First-principles data

the (101) NbIr$_4$Al$_5$ surface [P4/mmm, No. 123] (film 8.7 angstroms in thickness) was studied in MS-B86bl, where its work function equals 4.16 eV.
Within hybrid DFT (HSE06), the (101) Nb$_5$W$_4$Al surface [P4/mmm, No. 123] (film 12.7 angstroms in thickness) is found to have a theoretical band gap of 0.00 eV.
Within TASK, a neutral Sn vacancy in NaBaAgSnS4 [I-4] (32-atom cell) is found to have a net spin moment of the cell of 3.997 μB and a largest spin moment on one atom of 0.316 μB.
Within DFT-PBEsol, N at the O position (site 1 of 3) in ZnSiO$_3$ (zinc metasilicate) [R3m, No. 160] (x_N = 16.7%) (remark: doubtful) is found to have a theoretical widest gap near the Fermi level of 1.241 eV.
Te at the S position in hexagonal gallium monosulfide (sublattice concentration 1/16) was studied in HSE06+D3(BJ) (remark: doubtful: it includes the strain energy of another functional's geometry), where its substitution energy equals 1.28 eV.
the (001) RuNbO$_4$ surface [P$\bar{4}$2$_1$m, No. 113] (film 11.5 angstroms in thickness) was studied in DFT (r2SCAN), where its surface energy equals 1.99 J/m².
Within r²SCAN+SOC, the (010) surface of Zr2TiN [Immm] (6.1 Å film) is found to have a density of states within about 0.2 eV of the Fermi level of 0.732 states/eV per atom.
Within hybrid DFT (HSE06), a (10$\bar{1}$0) surface slab of Fe$_3$Ga (~13 Å thick, outermost Fe replaced by Co) (remark: doubtful) is found to have a work function of 4.76 eV.
Within hybrid DFT (HSE06), a neutral vacancy on the La sublattice in LaRhAl$_5$ [P4/mmm, No. 123] (supercell size: 28 atoms) is found to have a density of states within about 0.4 eV of the Fermi level of 0.294 states/eV per atom.
Zr at the Ti position in Ti$_2$Ni$_3$Si$_4$ [P2$_1$/c, No. 14] (sublattice concentration 1/8) was studied in r²SCAN+SOC, where its density of states within about 0.4 eV of the Fermi level equals 0.432 states/eV per atom.
the (11$\bar{2}$0) Ge$_4$S$_2$SeTe surface [R3m, No. 160] (film 3.9 angstroms in thickness) was studied in HSEsol, where its theoretical smallest direct gap equals 1.616 eV.
Within r²SCAN+rVV10, Co at the Mn position in MnPd$_5$S [P4/mmm, No. 123] (sublattice concentration 1/4) is found to have a density of states within about 0.4 eV of the Fermi level of 0.402 states/eV per atom, a spin polarisation near the Fermi level of 4.74 %, a net spin moment of the cell of 18.03 μB and a largest spin moment on one atom of 4.393 μB.
Within r²SCAN+D4, neutral antisite Cd on the Zn sublattice (next to 1 Se and 3 Te) in Cd$_2$Zn$_2$SeTe$_3$ [Pm, No. 6] (32-atom cell, chemical potentials of the pure elements) is found to have a defect formation energy of 0.10 eV.
Within r²SCAN+rVV10, Sb at the Te position in Cd$_5$S$_3$Te$_2$ [Cm, No. 8] (sublattice concentration 1/6) (remark: doubtful: the moment doesn't fit the electron count, so bands are partly filled on this k-mesh) is found to have a net spin moment of the cell of 0.667 μB and a largest spin moment on one atom of 0.202 μB.
Within PET-OMat-S (machine-learned potential), Pd at the Ni position (PdNi) in ErNi₄Cd [F4̄3m] (1 in 16) is found to have a substitution energy of -0.42 eV.
Within DFT (r2SCAN), Se at the Te position (site 1 of 3) in a sheet of Ta$_2$Te$_3$ (sublattice concentration 1/18) is found to have a work function of 4.48 eV.
Within hybrid DFT (HSE06), a (101) film of WGe2 (about 12 Å thick, with Si for the outermost Ge) is found to have a work function of 5.12 eV.
Within hybrid DFT (HSE06), the (001) surface of LaRh4In6 [I-42m] (14.9 Å film) is found to have a work function of 4.01 eV.
Within DFT (LDA), In$_2$Al$_3$PSb$_4$ [Imm2, No. 44] is found to have a theoretical widest gap near the Fermi level of 0.229 eV and a theoretical gap between filled and empty levels of 0.229 eV.
Pb at the Bi position in Zr$_2$BiAs [P6$_3$/mmc, No. 194] (sublattice concentration 1/8) was studied in PET-MAD-S 1.6 (machine-learned potential), where its substitution energy equals 0.70 eV.
IrCu$_8$ [I4/mmm, No. 139] was studied in rMS-RPBEl, where its density of states within about 0.2 eV of the Fermi level equals 0.474 states/eV per atom.
Ni at the Pd position (site 1 of 2) in Pd$_2$In [Pnma, No. 62] (sublattice concentration 1/16) was studied in optPBE-vdW, where its density of states within about 0.4 eV of the Fermi level equals 0.421 states/eV per atom.
Within DFT-PBEsol, the (0001) surface of CaIrO3 [R-3] (9.7 Å film) is found to have a largest spin moment on one atom of 0.486 μB.
Within DFT-PBEsol, Bi at the Si position in MgAg$_2$SiS$_4$ [I$\bar{4}$2m, No. 121] (sublattice concentration 1/4) is found to have a substitution energy of 2.50 eV.
ZnHg$_2$Se$_2$Te [P1, No. 1] was studied in DFT-PBEsol, where its energy of formation equals -0.29 eV per atom.
ScMnPt$_2$ [I4/mmm, No. 139] was studied in hybrid DFT (HSE06), where its theoretical band gap equals 0.00 eV.
Within DFT (r2SCAN), La at the Sr position in SrRh$_2$As$_2$ [P2$_1$/c, No. 14] (sublattice concentration 1/8) is found to have a substitution energy of -0.34 eV.
Within hybrid DFT (HSE06), the (10-10) surface of La2Pd6Zn [P-3m1] (9.9 Å film) (remark: doubtful: it includes the strain energy of another functional's geometry) is found to have a surface energy of 1.32 J/m².
Within AM05, RbVN$_2$ [Fd$\bar{3}$m, No. 227] is found to have a bulk modulus of 109 GPa.
Neutral antisite Pd on the S sublattice in braggite PdPt$_3$S$_4$ (32-atom cell, chemical potentials of the pure elements) was studied in hybrid DFT (HSE06) (remark: doubtful: it includes the strain energy of another functional's geometry), where its defect formation energy equals 2.89 eV.
Within optB88-vdW, a (110) surface slab of MgIr$_4$ (≈13-Å-thick layer, film plane {210} in the underlying cubic frame, outermost Ir exchanged for Pt) is found to have a density of states within about 0.2 eV of the Fermi level of 0.983 states/eV per atom.
Within sX-LDA, the (10-10) surface of MgCuP [P63mc] (10.2 Å film) is found to have a theoretical smallest direct gap of 0.508 eV.